Computed values

Formula & System & Method & Remark & Result \\
\hline
ring cleavage of surface-bound cyclo[CCCHCHCH] to give the open-chain species CCHCHCHC* on Rh(100) & - & harmonic transition-state theory on r2SCAN+rVV10//rev-vdW-DF2 & the same calculation in rev-vdW-DF2 missed its lab check on barriers & log₁₀ of the forward rate constant k_f (s⁻¹) at 200 °C 4.0; log₁₀ of the forward rate constant k_f (s⁻¹) at 300 °C 5.8; log₁₀ of the forward rate constant k_f (s⁻¹) at 400 °C 7.1; base-10 logarithm of the reverse reaction rate constant in s⁻¹ at 300 °C -3.0 \\
the reaction SiH3N(CH3)2* → N(CH3)2* + SiH3* on Ni/Si-terminated NiSi(111) precovered with 1.9 (Cp) per nm² & 1.54 nm² cell & harmonic transition-state theory on optB88-vdW//rev-vdW-DF2 & the same calculation in rev-vdW-DF2 missed its lab check on clean surfaces' barriers; an adsorbed state may be short-lived; a lower path, on which other bonds change too, may exist; may be too fast, as any rise to the separated fragments isn't counted & log₁₀ of the forward rate constant k_f (s⁻¹) at 200 °C 7.3; log₁₀ of the forward rate constant k_f (s⁻¹) at 300 °C 8.1; log₁₀ of the forward rate constant k_f (s⁻¹) at 400 °C 8.7 \\
the reaction Me-amd* + HI* → HMe-amd* + I* on Cu(111) & HMe-amd: N,N'-dimethylacetamidine, Me-amd: N,N'-dimethylacetamidinate & harmonic transition-state theory on rev-vdW-DF2 & this method missed its lab check on barriers; no saddle, as the path falls straight to the products & log10(k_f/s⁻¹) at 200 °C, per site at unit coverages 12.5; log10(k_f/s⁻¹) at 300 °C, per site at unit coverages 12.5; log10(k_f/s⁻¹) at 400 °C, per site at unit coverages 12.5; 300 °C reverse rate constant per site at unit coverages, log10(k/s⁻¹) 0.4 \\
elementary step CH3CH2I(ad) → C2H5(ad) + I(ad) on acac-modified Ru(0001) (ligand density 2.5 nm⁻²) & 1.59 nm² cell, acac: acetylacetonate & harmonic transition-state theory on r2SCAN+rVV10//rev-vdW-DF2 & the same calculation in rev-vdW-DF2 missed its lab check on clean surfaces' barriers & log₁₀ of the forward rate constant k_f (s⁻¹) at 200 °C 11.0; log₁₀ of the forward rate constant k_f (s⁻¹) at 300 °C 11.4; log₁₀ of the forward rate constant k_f (s⁻¹) at 400 °C 11.6; 300 °C reverse rate constant per site at unit coverages, log10(k/s⁻¹) 4.0 \\
reaction Ir(C2H4)2(Cp)* → Ir(C2H4)2* + (Cp)* on Ir(211) precovered with 7.7 CO per nm² & surface cell area 1.82 nm² & harmonic transition-state theory on optB88-vdW//rev-vdW-DF2 & the same calculation in rev-vdW-DF2 missed its lab check on clean surfaces' barriers; the barrier may be too high, as the path starts above the reactants' lowest state; DFT didn't follow the whole path; may be too fast, as any rise to the separated fragments isn't counted & log₁₀ of the forward rate constant k_f (s⁻¹) at 200 °C -15.4; log₁₀ of the forward rate constant k_f (s⁻¹) at 300 °C -10.5; log₁₀ of the forward rate constant k_f (s⁻¹) at 400 °C -7.1; log10 of the reactive sticking coefficient at 300 °C, neglecting site blocking by the layer -15.0 \\
Al(acac)(CH3)* → Al(CH3)* + acac* on the Al-terminated NiAl(100) surface & acac: acetylacetonate & harmonic transition-state theory on optB88-vdW//rev-vdW-DF2 & the same calculation in rev-vdW-DF2 missed its lab check on barriers & log₁₀ of the forward rate constant k_f (s⁻¹) at 200 °C 2.5; log₁₀ of the forward rate constant k_f (s⁻¹) at 300 °C 4.5; log₁₀ of the forward rate constant k_f (s⁻¹) at 400 °C 5.9; 300 °C reverse rate constant per site at unit coverages, log10(k/s⁻¹) 4.8 \\
AlHCl2* → AlCl2* + H* on Al/Cu-terminated θ-CuAl2(101) & - & harmonic transition-state theory on rev-vdW-DF2 & this method missed its lab check on barriers & log₁₀ of the forward rate constant k_f (s⁻¹) at 200 °C 11.8; log₁₀ of the forward rate constant k_f (s⁻¹) at 300 °C 12.2; log₁₀ of the forward rate constant k_f (s⁻¹) at 400 °C 12.4; 300 °C reverse rate constant per site at unit coverages, log10(k/s⁻¹) 10.3; log10 of the reactive uptake coefficient per gas-surface collision at T = 300 °C 0.0 \\
reaction MoO2(acac)2* → MoO2(CH3C(O)CHC(CH2)O)(acac)* + H* on Mo(321) precovered with 1.2 acac per nm² & 1.67 nm² cell, acac: acetylacetonate & harmonic transition-state theory on RPBE//rev-vdW-DF2 & may be too fast, as any rise to the separated fragments isn't counted & log₁₀ of the forward rate constant k_f (s⁻¹) at 200 °C 11.7; log₁₀ of the forward rate constant k_f (s⁻¹) at 300 °C 11.9; log₁₀ of the forward rate constant k_f (s⁻¹) at 400 °C 12.1; log10 of the reactive sticking coefficient at 300 °C, neglecting site blocking by the layer 0.0 \\
decomposition of surface-bound SiBrI3 to surface-bound SiI3 and Br on Si-terminated ZrSi2(021) (c < a < b) & - & harmonic transition-state theory on RPBE//rev-vdW-DF2 & an adsorbed state has a lower form, perhaps behind a barrier; the surface itself rearranges; only an estimate, as no saddle converged; the reactant is unbound in this method, so this means little & log₁₀ of the forward rate constant k_f (s⁻¹) at 200 °C 6.9; log₁₀ of the forward rate constant k_f (s⁻¹) at 300 °C 7.8; log₁₀ of the forward rate constant k_f (s⁻¹) at 400 °C 8.3 \\
elementary step Al(C2H5)2Br* → Al(C2H5)2* + Br* on D0₂₃-type ZrAl3(110) with Al termination & - & harmonic transition-state theory on optB88-vdW//rev-vdW-DF2 & the same calculation in rev-vdW-DF2 missed its lab check on barriers; a reactant or product has no intact minimum & log₁₀ of the forward rate constant k_f (s⁻¹) at 200 °C 11.4; log₁₀ of the forward rate constant k_f (s⁻¹) at 300 °C 11.5; log₁₀ of the forward rate constant k_f (s⁻¹) at 400 °C 11.6; log10 of the reactive uptake coefficient per gas-surface collision at T = 300 °C 0.0 \\
Ti(C6H6)2* fragmentation step giving Ti(C6H6)* + C6H6* on a TiN(100) slab with an N/Ti mixed termination & - & harmonic transition-state theory on RPBE//rev-vdW-DF2 & the path may rise further; only an estimate, as no saddle converged; the reactant is unbound in this method, so this means little & log₁₀ of the forward rate constant k_f (s⁻¹) at 200 °C -5.3; log₁₀ of the forward rate constant k_f (s⁻¹) at 300 °C -1.9; log₁₀ of the forward rate constant k_f (s⁻¹) at 400 °C 0.4 \\
surface reaction Al(CH3CH(CH2)CH3)2Cl(ads) → Al(CH3CH(CH2)CH3)Cl(ads) + CH3CH(CH2)CH3(ads) on Ni2Al3(10-11) with Al termination & - & harmonic transition-state theory on RPBE//rev-vdW-DF2 & - & log₁₀ of the forward rate constant k_f (s⁻¹) at 200 °C 9.7; log₁₀ of the forward rate constant k_f (s⁻¹) at 300 °C 10.2; log₁₀ of the forward rate constant k_f (s⁻¹) at 400 °C 10.6; 300 °C reverse rate constant per site at unit coverages, log10(k/s⁻¹) 4.8; log10 of the reactive uptake coefficient per gas-surface collision at T = 300 °C -4.1 \\
the reaction PtCl2(CO)2* + H* → PtCl(CO)2* + HCl* on Si-terminated PtSi(011) (axes b < a < c) precovered with 2.5 H per nm² & 1.58 nm² cell & harmonic transition-state theory on r2SCAN+rVV10//rev-vdW-DF2 & the same calculation in rev-vdW-DF2 missed its lab check on clean surfaces' barriers; a pose with a barely broken bond is lower; an adsorbed state may be short-lived; it may split as it lands; the barrier may be too high, as the path starts above the reactants' lowest state; may be too fast, as any rise to the separated fragments isn't counted & log10(k_f/s⁻¹) at 200 °C, per site at unit coverages 1.0; log10(k_f/s⁻¹) at 300 °C, per site at unit coverages 3.1; log10(k_f/s⁻¹) at 400 °C, per site at unit coverages 4.6 \\
Si3H8* → SiH3SiHSiH3* + H* on the Si-terminated CoSi2(111) surface with 3.6 CO/nm² preadsorbed & surface cell area 1.12 nm² & harmonic transition-state theory on rev-vdW-DF2 & this method missed its lab check on clean surfaces' barriers & log₁₀ of the forward rate constant k_f (s⁻¹) at 200 °C 7.4; log₁₀ of the forward rate constant k_f (s⁻¹) at 300 °C 8.2; log₁₀ of the forward rate constant k_f (s⁻¹) at 400 °C 8.8 \\
F loss from WF6* to give WF5* and F* on the Si-terminated (112) facet of tetragonal-phase WSi2 already carrying 4.8 I adatoms per nm² & surface cell area 1.24 nm² & harmonic transition-state theory on RPBE//rev-vdW-DF2 & the surface itself rearranges; the layer rearranges into a higher form than its reference, and a lower one may exist; the barrier may be far too high, as the top wasn't joined to the reactant; no saddle, as the path falls straight to the products; may be too fast, as any rise to the separated fragments isn't counted; the reactant is unbound in this method, so this means little & log₁₀ of the forward rate constant k_f (s⁻¹) at 200 °C -5.3; log₁₀ of the forward rate constant k_f (s⁻¹) at 300 °C -2.3; log₁₀ of the forward rate constant k_f (s⁻¹) at 400 °C -0.2 \\
AlI3* dissociation into AlI2* and I* on Al-terminated Al3Ta(110) with 7.2 preadsorbed Br atoms per nm² & surface cell area 1.4 nm² & harmonic transition-state theory on optB88-vdW//rev-vdW-DF2 & the same calculation in rev-vdW-DF2 missed its lab check on clean surfaces' barriers; the surface itself rearranges; the layer rearranges into a lower form than its reference; an adsorbed state may be short-lived; the layer has a lower arrangement that the search missed; counts from the reactant's rearranged layer; may include a further rebuilding of the surface; may be too fast, as any rise to the separated fragments isn't counted & log₁₀ of the forward rate constant k_f (s⁻¹) at 200 °C 3.6; log₁₀ of the forward rate constant k_f (s⁻¹) at 300 °C 5.2; log₁₀ of the forward rate constant k_f (s⁻¹) at 400 °C 6.2 \\